Simulation summary

crystal	space group	method	remark	result
RbV5S8	Cm	r²SCAN shifted to the HSE06 gap	-	calculated onset above band gap 0.10 eV; onset of direct absorption at 10 per μm 1.68 eV; direct absorption at 589 nm 32 per μm; efficiency of an ideal solar cell 0.5 μm thick by direct absorption 29.3 %
rubidium cobalt technetium oxide RbCoTc₂O₈	P-3	HSE	-	calculated band gap 0.1 eV
CdHf₂TeO₈	Cmmm	r²SCAN+SOC	-	valence spin splitting 0.00 meV; valence spin splitting coefficient α 0.00 eV Å; conduction spin splitting 0.00 meV; conduction spin splitting coefficient α 0.00 eV Å
PbFe2O(BO3)2	R32	r²SCAN+U	-	electron mass (in the ab plane) 48 m_e
NiIr₅ intermetallic	Cm	r²SCAN	metallic, and in good metals electrons carry most of the heat	bulk over shear modulus 2.39; longitudinal sound speed 5.05 km/s; transverse sound speed 2.62 km/s; mean sound speed 2.93 km/s; Debye temperature 364 K; minimum lattice thermal conductivity 1.0 W/(m K)
C10H14Cd2Cl4CuN4O8	P-1	r²SCAN+rVV10	-	electrons per atom (filled shells, Cl 3p) 5.7; band centre from the valence band top (filled shells, Cl 3p) -1.96 eV
LuNiC2	Amm2	r²SCAN	-	mean Bader basin volume (Lu) 12.7 Å³; mean Bader basin volume (Ni) 11.9 Å³; mean Bader basin volume (C) 10.5 Å³
magnesium rhodium germanide Mg₄RhGe	C2/c	r²SCAN	-	colour CIELAB (L*) 81; colour CIELAB (a*) 0.00; colour CIELAB (b*) 4; colour CIELAB (C*) 4
BaMg₂Bi₂ intermetallic	I4/mmm	r²SCAN shifted to the HSE06 gap+SOC	-	refractive index at long wavelengths 3.72; electronic permittivity 13.9; refractive index at 589 nm 4.38; birefringence at long wavelengths 0.366; birefringence at 589 nm 0.732; onset of direct absorption at 1 per μm 0.71 eV
strontium copper antimonide SrCuSb₂	P4/nmm	r²SCAN+rVV10	-	quadrupole coupling size (Cu) 0.293 MHz; highest NQR line (Cu) 0.147 MHz
Mg₃ZnGa₂ intermetallic	Cmmm	r²SCAN	-	permittivity at 633 nm (ε1) -14; permittivity at 633 nm (ε2) 14
lithium lanthanum indium chloride LiLaIn₂Cl₆	C2/m	r²SCAN+rVV10	-	hole mass (along b) 1.3 m_e; hole mass (at 12° from a) 2.2 m_e; hole mass (at 12° from the normal to the ab plane) 3.3 m_e